DFT results

compound  symmetry  functional  formation energy [eV atom⁻¹]
tetragonal HfPdCuSi$_2$  I$\bar{4}$m2  r²SCAN  -0.60